crystal & symmetry & theory & result \\
\hline
AcPdSbH & P3m1 & r²SCAN & number of 6d electrons per actinium atom in filled states 2.1; number of 5f electrons per actinium atom in filled states 0.4; centroid of the occupied Ac 5f PDOS (E_F = 0) -2.78 eV; number of 4d electrons per palladium atom in filled states 9.2; centroid of the occupied Pd 4d PDOS (E_F = 0) -3.23 eV; number of 5s electrons per antimony atom in filled states 1.4 \\
Li₅HgCd₄ & P4/mmm & r²SCAN & number of 5d electrons per mercury atom in filled states 10; centroid of the occupied Hg 5d PDOS (E_F = 0) -7.65 eV; number of 4d electrons per cadmium atom in filled states 10; centroid of the occupied Cd 4d PDOS (E_F = 0) -9.11 eV \\
Sm₂AlGe₆ & C2/m & r²SCAN & number of 5d electrons per samarium atom in filled states 2.3; centroid of the occupied Sm 5d PDOS (E_F = 0) -2.95 eV; number of 3p electrons per aluminum atom in filled states 2.0; centroid of the occupied Al 3p PDOS (E_F = 0) -5.19 eV; number of 4s electrons per germanium atom in filled states 1.3; centroid of the occupied Ge 4s PDOS (E_F = 0) -8.99 eV \\
BaSn₂O₃ & C2/m & r2SCAN+rVV10 & number of 5p electrons per barium atom in filled states 5.9; normalized first moment of the occupied Ba 5p projected density of states about the VBM -13.57 eV; number of 5s electrons per tin atom in filled states 1.4; normalized first moment of the occupied Sn 5s projected density of states about the VBM -6.00 eV; number of 5p electrons per tin atom in filled states 1.4; normalized first moment of the occupied Sn 5p projected density of states about the VBM -4.38 eV \\